Simulation summary

At the r²SCAN level, Mg2ScSbO6 (space group R3) shows a formation energy per atom of -2.73 eV atom⁻¹.
At the r²SCAN level, YSc3Ge2C (space group I4mm) shows a formation energy per atom of -0.94 eV atom⁻¹.
According to r²SCAN+rVV10, vanadium antimonate (VSbO4) (space group C2/c) has a formation energy per atom of -2.06 eV atom⁻¹.
At the r²SCAN level, Li3TbBi2 (space group P-3m1) shows a formation energy per atom of -0.82 eV atom⁻¹.